| crystal | case | method | remark | log10 of the equilibrium fractional coverage by the intact molecule, ignoring reactions (250 °C) |
|---|---|---|---|---|
| a-SiO2 (4.1 OH/nm²) | bis(cyclopentadienyl)dimethylhafnium adsorbed on a full inhibitor layer of (dimethylamino)trimethylsilane (bound by SiMe3(NMe2) + H* → SiC3H9* + C2H7N; 2.8 per nm²), less one molecule per cell,, 1.45 nm² supercell, gas pressure 10 Pa | transition-state theory on rev-vdW-DF2//r2SCAN+rVV10 | not checked against measurements; one patch of a glass that a learned potential made; the slab has a lower form; with estimated vibrations | -8.0 |
| clean TiN(100) | (2,4-dimethylpentadienyl)(ethylcyclopentadienyl)ruthenium adsorbed on a full inhibitor layer of pyridine (bound by pyridine → C5H4N* + ½ H2; 4.5 per nm²), less one molecule per cell,, 1.78 nm² supercell, gas pressure 10 Pa | transition-state theory on rev-vdW-DF2//r2SCAN+rVV10 | not checked against measurements; its electronic state is in doubt; with estimated vibrations | -10.0 |